Simulation summary

YZr3N4 in R-3m by r2SCAN → density 6.90 g/cm^3, formation energy ΔE$_{cp}$ relative to the most competing phases 13 meV atom⁻¹, E$_{coh}$ per atom 6.99 eV per atom, total density of states (TDOS) at E$_F$ 0.29 per eV per atom